Computed values

## CoFe<sub>4</sub>V [P3m1, no. 156], (12-32) surface
r²SCAN results
surface energy: 2.74 J/m²

## Nd2Co2In [Cmmm], (111) surface
r²SCAN results
surface energy: 1.18 J/m²

## FeLiF<sub>3</sub> [Cmc2<sub>1</sub>, no. 36]
Boltzmann equation in r2SCAN+U results
remark: without scattering by spins
ratio of the best direction's lattice thermal conductivity to the worst's at 300 K by the Boltzmann equation in r2SCAN+U: 2.42
lattice thermal conductivity in its worst direction at 300 K by the Boltzmann equation in r2SCAN+U: 3.05 W/(m K)
mean lattice thermal conductivity in r2SCAN+U at 300 K: 4.92 W/(m K)

## NbWB3 [Cmcm]
r²SCAN results
formation energy: -0.61 eV per atom

## Cu<sub>3</sub>YSe<sub>3</sub> [R-3, no. 148]
HSE results
magnetic moment: 0.00 μB per atom

## theta-aluminum(III) oxide
HSE results
calculated band gap: 6.61 eV
experimental value: band gap 7.4 eV (θ)

## Sc<sub>3</sub>Se<sub>3</sub>S [I4<sub>1</sub>32, no. 214]
r²SCAN results
shear modulus: 44 GPa
Young's modulus: 107 GPa

## As<sub>2</sub>P<sub>3</sub>Se<sub>9</sub> [P2<sub>1</sub>/c, no. 14]
HSE results
calculated band gap: 2.23 eV

## rock salt baria [Fm-3m, no. 225]
r2SCAN+rVV10 results
binding energy of the lowest exciton with the ions' screening: 0.0375 eV
radius of the lowest exciton with the ions' screening: 7.9 Å
share by which the ions weaken the binding of the lowest exciton, be it direct or indirect: 87 %
phonon energy under which nine tenths of the ions' screening lies: 51 meV

## Sr2Ag3In [Cm]
phonons alone in r2SCAN, at 300 K results
mean free path of electrons at 300 K in r2SCAN: 5.2 nm

## SnGa<sub>4</sub>Sb<sub>2</sub>Te [I-42m, no. 121], temperature: 600, carriers: electrons, doping: 19
AMSET, without screening, in r2SCAN with spin-orbit coupling results
Seebeck coefficient with 10¹⁹ electrons per cm³ at 600 K by AMSET: -170 μV/K

## GaPtTh [P-62m, no. 189], (11-20) surface
r²SCAN results
surface energy: 1.43 J/m²

## Ni<sub>3</sub>Nb<sub>2</sub>Se<sub>8</sub> [Pbam, no. 55], temperature: 300, bands: hse06, carriers: electrons, doping: 19
perturbation theory (r2SCAN) results
electronic permittivity, as AMSET was given it: 16.4

## Sr2B2O5 [P21/c]
HSE06, on the structure from r2SCANh, of the electrons alone, at long wavelengths results
refractive index in HSE06: 1.627
birefringence in HSE06: 0.090

## Na2PtC2 [P-3m1]
strained cells' stresses (r2SCAN+rVV10) results
longitudinal modulus, as AMSET was given it: 93 GPa

## ytterbium dibromide (YbBr<sub>2</sub>) [Pbcn, no. 60], (111) surface
r²SCAN results
surface energy: 0.47 J/m²